Calculated properties

Compound, Symmetry, Case, Theory, "Calculated direct gap Eg,dir [eV]"
trigonal ordered Si0.5Ge0.5, "P3m1, No. 156", 4.5 GPa, GFN1-xTB (tight binding), 1.081